One impact of a neutral 25 eV Xe atom on Si(100)-(2×1):Br with one Br per dimer Si atom (incident along the normal, on a line that passes 0.93 Å from Br 2.1 Å above the top and 0.70 Å from Si at the top, slab at 0 K, at the moment of the greatest force on the projectile) was studied in RPBE on r²SCAN geometries (remark: not checked against measurements; one trajectory, not a mean), where its potential energy (relative to the slab at rest and the projectile far away) equals 9.46 eV.

Within BEEF-vdW on rev-vdW-DF2 geometries, an ordered monolayer of the alcohol C8H18O (R-OH → RO* + ½ H2, R = octyl) on clean Ta(110) (5.21 molecules per nm², 2 per cell) (remark: not checked against measurements) is found to have a reaction energy per molecule (from the uncoated surface and the gas, negative if favourable) of -2.21 eV and a work function of the uncoated surface of 5.01 eV.

Within r²SCAN+rVV10//rev-vdW-DF2, CH2CHCHCCH2 on η2-CuAl(001) with mixed Al/Cu termination (cell axes ordered b < c < a) (remark: the same calculation in rev-vdW-DF2 missed its lab check on binding energies) is found to have a harmonic free energy of adsorption at 10 Pa (200 °C) of -1.14 eV, a harmonic free energy of adsorption at 10 Pa (300 °C) of -0.84 eV and a harmonic free energy of adsorption at 10 Pa (400 °C) of -0.53 eV.

Within binary-encounter-Bethe (BEB) theory on G0W0 levels//ωB97X-D3(BJ), gaseous Al(CH2tBu)Cl2 (name: dichloro(neopentyl)aluminium) (remark: not checked against measurements) is found to have a total electron-impact ionization cross section at 100 eV of 22.9 Å², a total electron-impact ionization cross section at 200 eV of 17.7 Å², a total electron-impact ionization cross section at 500 eV of 10.2 Å² and a total electron-impact ionization cross section at 1000 eV of 6.10 Å².

Within TASK, interstitial H near the interface of SiO2 on GaN(1-100) (1.3 Å into the GaN from interface 2, bonded to 1 N at charge +1, bonded to 3 Ga at charge -1) (remark: one site in one model; a metastable level in HSE06; the H stays a proton, with its electrons on the stack's own atoms; the same calculation in HSE06 missed its lab check) is found to have a transition level above valence band of GaN (+1/0) of 2.66 eV.

the second transition state in the aqueous oxidation of the Si-C bond of Si(OSiH3)2(OH)-CH3 (a cluster model of a low-k organosilicate) by H2O2 with F⁻ (3 further explicit waters, etchant at 1 mol/L, its parts already together, multistep oxidation; at this point: C-O forms, Si-C breaks, O-O breaks and H transfer) was studied in B3LYP-D4/C-PCM, where its Si-C distance (bond to the leaving group) equals 1.994 Å and its magnitude of the imaginary frequency equals 558 cm-1.

a 5-atom Mn cluster on bare RuO2(110) (lowest form found, unreacted with the surface) was studied in r²SCAN+rVV10 (remark: this method missed its lab check; rests on an intact structure that is metastable against reacting with the surface; the slab's magnetism may be an artefact), where its binding energy per atom against isolated adatoms (positive if bound) equals -0.03 eV, its energy to detach one atom as an isolated adatom equals -0.11 eV and its binding energy per atom against free atoms (positive if bound) equals 3.88 eV.

HfS2 in P-3m1 (1T polytype, in shear on (0001) along [1-100], other stresses relaxed) was studied in r²SCAN+rVV10 (remark: the indices depend on the axes' setting, which may be turned 180° about c from the usual one), where its distance between the Hf-S neighbours that the load stretches most (at 8.7% shear strain) equals 2.541 Å, its distance between the Hf-S neighbours that the load stretches most (at 10.5% shear strain) equals 2.540 Å and its distance between the Hf-S neighbours that the load stretches most (at 14% shear strain) equals 2.540 Å.

Within LAK on r²SCAN geometries, an O atom (bonded to 4 In; 3.05 Å from the defect) at an O vacancy (charge +2; the missing O was bonded to 1 In and 3 Ga; nearest metals Ga at 1.8 Å, Ga at 2.3 Å, In at 2.8 Å, Ga at 3.2 Å and Ga at 3.5 Å) in amorphous In-Ga oxide (In:Ga = 1:2) (remark: such values missed their lab check; a learned potential made the glass) is found to have a quadrupole coupling C_Q of ¹⁷O of 3.72 MHz.

Within DD-r²SCAN, Sn on Y's site in cubic Y2O3 in Ia-3 (on the Y site with 6 O neighbours at a mean 2.28 Å, net spin 1 μB at charge 0 and 0 μB at charge -1) (remark: one charge is never the lowest (negative U); from an extrapolated curve; such barriers missed their lab check, and real ones can be far lower) is found to have a classical capture barrier from the configuration-coordinate curves (electron capture at charge 0) of 0.27 eV.

Ba on Zr's site in monoclinic ZrO2 in P21/c (net spin 2 μB at charge +2 and 1 μB at charge +1) was studied in r²SCAN (remark: the same atoms are lower as another defect; one charge would lose its carrier to a band; such values missed their lab check), where its effective phonon energy (charge +2, along the +2/+1 configuration coordinate) equals 27 meV, its relaxation energy (charge +1, from the geometry of charge +2) equals 0.98 eV, its Huang Rhys factor (charge +1, from the geometry of charge +2) equals 23, its effective phonon energy (charge +1, along the +2/+1 configuration coordinate) equals 36 meV and its emission width at 0 K (electron capture at charge +2) equals 0.46 eV.

Cd diffusion by exchange with a vacancy in copper dialuminide (CuAl2) in I4/mcm, #140 (on Al's site, paired with a vacancy of Al) was studied in r²SCAN (remark: not checked against measurements; an upper bound; activation energies built on it missed their lab check), where its migration barrier (along [001]) equals 0.97 eV, its upper bound on the migration barrier (within the (110) plane) equals 1.00 eV, its upper bound on the migration barrier (in all three dimensions) equals 1.32 eV and its top of the highest hop in which the guest moves (above the lowest guest-vacancy pair) equals 0.94 eV.

Within r²SCAN+rVV10, atomic sulfur (one atom) on freestanding 1L 1H-WSe2 with one vacancy in the top Se sublayer (where it lands from above) is found to have a harmonic wavenumber of the guest with the sheet held still (highest mode) of 366 cm-1, a harmonic wavenumber of the guest with the sheet held still (2nd highest mode) of 331 cm-1 and a harmonic wavenumber of the guest with the sheet held still (3rd highest mode) of 326 cm-1.

Within r²SCAN, an O atom (bonded to 1 Ga and 3 Zn; 3.98 Å from the defect) at interstitial H (charge +1; as a hydroxyl; nearest metals Zn at 2.4 Å, Ga at 2.4 Å, Zn at 2.6 Å, In at 2.7 Å and Ga at 3.3 Å) in non-crystalline In–Ga–Zn oxide with [In]:[Ga]:[Zn] = 1:1:4 (remark: such values missed their lab check; a learned potential made the glass; includes a lasting rearrangement of the glass; the sign means little, as η is near 1) is found to have a quadrupole coupling C_Q of ¹⁷O of 1.82 MHz and a field-gradient asymmetry η of 0.98.

Within GGA-PBEsol, Sr-doped polar orthorhombic Hf0.5Zr0.5O2 (Pca2₁) with Sr on 6.25% of cation sites and charge-compensating vacancies on 3.12% of O sites (clamped to the polar phase's (111) plane at -2% biaxial strain, in its own lowest orientation, one quasi-random Hf15Zr15Sr2O62 cell) (remark: not checked against measurements) is found to have a shortest edge of the pseudocubic cell of 5.020 Å, a middle edge of the pseudocubic cell of 5.088 Å and a longest edge of the pseudocubic cell of 5.224 Å.

the dissociation of adsorbed MoO2Cl2 into adsorbed MoO2Cl and Cl on B-precovered Mo(321) (16.2 B atoms per nm²) (1.11 nm² cell) was studied in r²SCAN+rVV10//rev-vdW-DF2 (remark: the same calculation in rev-vdW-DF2 missed its lab check on clean surfaces' barriers; it may split as it lands; the barrier may be far too high, as the path may not begin at the reactant's lowest pose; the search may have missed a lower arrangement of the layer), where its activation barrier from the adsorbed reactant equals 0.76 eV.

One NH3 molecule in GeO2 with an amorphous structure (at one cell's bottleneck, in a ring of 9 Ge and 9 O atoms, centred 2.01 Å from the nearest atom of the undisturbed glass, closest contact H to O 2.07 Å) was studied in r²SCAN+rVV10 (remark: not checked against measurements; a learned potential made the glass; a lower path may be missing), where its barrier to permeation (highest point of the easiest path through the glass, relative to the free gas) equals 0.09 eV, its barrier to diffusion (highest point of the easiest path through the glass, relative to the lowest site) equals 2.00 eV and its zero-point correction to the barrier to permeation equals 0.12 eV.

tetragonal (P42/nmc) ZrO2 with Al on 12.5% of the cation sites and compensating vacancies on 3.12% of the O sites (clamped to the polar phase's (111) plane at +2% biaxial strain, in its own lowest orientation, one quasi-random Zr28Al4O62 cell) was studied in HSE06 on r²SCAN+rVV10 geometries (remark: the same calculation in r2SCAN+rVV10 missed its lab check; the polar phase is strongly distorted; the tetragonal cell is distorted, and is tetragonal only on average), where its energy relative to the polar Pca21 film equals -15.4 meV per formula unit.

the reaction Ir(MeCp)(cod)* → Ir(cyclo[CCH2CH2CHCHCH2CH2CH])(MeCp)* + H* on Ir(100) (cod: 1,5-cyclooctadiene) was studied in harmonic transition-state theory on r²SCAN+rVV10//rev-vdW-DF2 (remark: the same calculation in rev-vdW-DF2 missed its lab check on barriers; an adsorbate's ring lies on the surface, and has nearly left its metal), where its log10 of the backward rate constant in s⁻¹ (300 °C, per site at unit coverages) equals -23.7.

An O atom (bonded to 1 In and 2 Ga at 1.82 to 2.13 Å) (the highest in coupling of 3 such) in amorphous InGaO_x (In/Ga = 1/5) (defect-free, quenched sample 8) was studied in LAK on r²SCAN geometries (remark: such values missed their lab check; a learned potential made the glass), where its quadrupole coupling C_Q of ¹⁷O equals 5.98 MHz.

Within r²SCAN, an ordered alloy with Y substituting for 1 of 16 W atoms in wolfram (W) in Im-3m, #229 (neutral W15Y cell of symmetry Pm-3m, in tension along [100], other stresses relaxed) (remark: not checked against measurements; earlier instabilities weren't tested) is found to have an ideal tensile strength (first peak of the true stress) of 28.0 GPa, an engineering tensile strain at the peak stress of 15 % and a change in the ideal tensile strength from the pure host's of -13.3 %.

Within r²SCAN, an O atom (bonded to 1 In and 2 Ga; to 2 In and 2 Ga without the defect; 2.19 Å from the defect) at an O vacancy holding two H (charge 0; as two H on metals; the missing O was bonded to 2 In and 2 Ga; nearest metals Ga at 2.2 Å, In at 2.3 Å, In at 2.4 Å, Ga at 2.5 Å and In at 3.4 Å) in non-crystalline In–Ga–Zn oxide with [In]:[Ga]:[Zn] = 2:3:1 (remark: such values missed their lab check; a learned potential made the glass) is found to have a quadrupole coupling C_Q of ¹⁷O of 5.77 MHz and a field-gradient asymmetry η of 0.38.

Al(CH3)3 on N(CH3)2-covered, Al-terminated Al3Ti(110) (N(CH3)2 coverage 3.6 nm⁻²) (1.4 nm² cell) was studied in r²SCAN+rVV10//rev-vdW-DF2 (remark: the same calculation in rev-vdW-DF2 missed its lab check on clean surfaces; an adsorbed state may be short-lived; it may split as it lands; it binds differently on the clean surface), where its change in adsorption energy from the clean surface (positive if weaker) equals 0.57 eV.

Within harmonic transition-state theory on rev-vdW-DF2, the elementary step CH3CH(CH2)NCHCNC(CH3)CH3* → CH3CH(CH)NCHCNC(CH3)CH3* + H* at the Co/Si-terminated (110) surface of CoSi2 (remark: this method missed its lab check on barriers) is found to have a log10 of the forward rate constant in s⁻¹ (200 °C) of 9.0, a log10 of the forward rate constant in s⁻¹ (300 °C) of 9.7, a log10 of the forward rate constant in s⁻¹ (400 °C) of 10.3 and a log10 of the backward rate constant in s⁻¹ (300 °C, per site at unit coverages) of 9.8.